Compound & Symmetry & Case & Functional & Remark & ²⁹Si isotropic hyperfine coupling constant [MHz] & b(²⁹Si) (A∥ = a + 2b) [MHz] \\
\hline
diamond cubic Si & Fd-3m & Se on Si's site next to interstitial Cl, charge 0, spin 1/2, about Cs symmetry, nucleus: Si with 3 Si at 2.33 to 2.36 Å and 1 Se at 2.46 Å, with the most spin, mean of 2 alike & r2SCAN on HSE06 geometries & probably depends on the cell's size; sensitive to the k-mesh; the isotropic part lacks core polarization & -12.1 & -6.64 \\
4H-silicon carbide & P6$_{3}$mc, no. 186 & fluorine-magnesium pair (FC–MgSi), 4H polytype, charge 0, spin 1/2, on the hexagonal site of C and the quasi-cubic site of Si, about C1 symmetry, nucleus: Si with 4 C at 1.88 to 1.89 Å, 2.92 Å from the atom with the most spin & r2SCAN on HSE06 geometries & this charge is never the stable one; the isotropic part lacks core polarization & -37.3 & -2.56 \\
hafnon (hafnium silicate) & - & titanium-vacancy pair (TiHf–VO), charge +1, spin 1/2, about Cs symmetry, nucleus: Si with 4 O at 1.62 to 1.63 Å, 3.46 Å from the atom with the most spin & PBEsol on HSE06 geometries & the isotropic part lacks core polarization & -7.54 & -0.70 \\
Si2N2O & Cmc21 & N on O's site next to N on O's site, charge -1, spin 1/2, about Cs symmetry, nucleus: Si with 1 O at 1.62 Å and 3 N at 1.72 Å, 4.17 Å from the atom with the most spin, mean of 2 alike & DD-PBE0 on HSE06 geometries & this charge is never the stable one; the isotropic part lacks core polarization & -4.67 & -0.64 \\
zinc blende Si$_{0.5}$Ge$_{0.5}$ & F-43m, no. 216 & silver dopant on a silicon site (AgSi), an ordered alloy, charge +1, spin 1, about Cs symmetry, nucleus: Si with 4 Ge at 2.38 to 2.40 Å, 6.21 Å from the atom with the most spin, mean of 2 alike & DFT-HSE06 & the isotropic part lacks core polarization & -2.17 & -2.07 \\
low quartz (silica) & - & germanium-sulfur pair (GeSi–SO), charge +1, spin 1/2, about C1 symmetry, nucleus: Si with 3 O at 1.58 to 1.59 Å and 1 S at 2.18 Å, 2.18 Å from the atom with the most spin & DD-PBE0 on HSE06 geometries & the isotropic part lacks core polarization & 21.0 & 0.55 \\
β-Si3N4 & P63/m & Nb on Si's site, charge 0, spin 1/2, about Cs symmetry, nucleus: Si with 4 N at 1.71 to 1.76 Å, 3.0 Å from the atom with the most spin, mean of 2 alike & DFT-HSE06 & the isotropic part lacks core polarization & -16.5 & 0.50 \\
zircon (ZrSiO$_{4}$) & - & yttrium-hydrogen pair ($\mathrm{Y_{Zr}}$–$\mathrm{H_{i}}$), charge -1, spin 1/2, about C1 symmetry, nucleus: Si with 4 O at 1.59 to 1.68 Å, 3.9 Å from the atom with the most spin & PBEsol on HSE06 geometries & this charge is never the stable one; the isotropic part lacks core polarization & -5.82 & -0.36 \\
monoclinic zirconia & P2$_{1}$/c, no. 14 & silicon-hydrogen pair ($\mathrm{Si_{Zr}}$–$\mathrm{H_{i}}$), charge 0, spin 1/2, about C1 symmetry, nucleus: Si with 3 O at 1.63 to 1.66 Å and 1 Zr at 2.87 Å, part of the defect and with the most spin & PBEsol on HSE06 geometries & this charge is never the stable one; the isotropic part lacks core polarization & -980 & -50.1 \\